Calculated properties

Zr7IrO16 (P1)
functional: r2SCAN
calculated E_gap: 0.69 eV

CdIn4Sb4S (Cm)
functional: r²SCAN+rVV10
calculated E_gap: 0.19 eV

Mg15CdGa8P8N32 (P1)
functional: r²SCANh
calculated E_gap: 3.79 eV

Mg8Ge7CAs12P4 (P1)
functional: r²SCANh
calculated E_gap: 1.75 eV